Calculated properties

PBE+D3(BJ) gives a freestanding sheet of Sc2Te3 (scandium(III) telluride) (space group No. 166) (thickness of 3 layers) a computed band gap of 0.24 eV.
r²SCAN+D4 gives the (100) surface plane of Al4Sr (space group No. 139) (slab thickness = 8.8 Å) a computed band gap of 0.00 eV.
DFT-PBE gives the (100) surface of HfTi3 (space group Imm2) (4.5 Å film) a computed band gap of 0.00 eV.
HSE06@PBE predicts that spodumene (AlLiSi2O6) has a computed band gap of 7.44 eV.
DFT-PBE gives Ba2SeSO6 (space group No. 6) a computed band gap of 3.74 eV.
DFT-HSE06 predicts that SnMg2SiN4 (space group No. 82) has a computed band gap of 3.27 eV.
HSE03 predicts that the (110) surface plane of Sn4PbSe5 (space group No. 139) (slab thickness = 12.0 Å) has a computed band gap of 0.91 eV.
RPBE predicts that the (11-20) surface plane of AlGaNP (space group No. 156) (slab thickness = 10.6 Å) has a computed band gap of 0.52 eV.
DFT-PBEsol gives the (100) surface of RuIr6 (space group C2/m) (12.7 Å film) a computed band gap of 0.00 eV.
revTPSS predicts that Ba2InTaO6 (barium indium tantalate) (space group No. 123) has a computed band gap of 0.75 eV.
rVV10 predicts that a freestanding sheet of PbO (lead(II) oxide) (space group No. 129) (thickness of 4 layers) has a computed band gap of 1.41 eV. As measured, bulk PbO (α-PbO litharge, tetragonal, P4/nmm) has a band gap of 1.92 eV.
HSE06@PBE gives the (010) surface of AlGaAs2 (space group Cm) (6.0 Å film) a computed band gap of 1.52 eV.